* orthorhombic Zn2MoO5 (space group P212121, no. 19): r²SCAN magnetization M 0.0 μB per atom
* cubic MnZr2S4 (space group Fd-3m, no. 227): r²SCAN magnetization M 0.6 μB per atom
* trigonal Al2SnSi2 (space group P3, no. 143): r²SCAN magnetization M 0.0 μB per atom
* rhombohedral CrBO3 (space group R-3c, no. 167): r2SCAN+U (remark: the magnetic order is undecided) magnetization M 0.6 μB per atom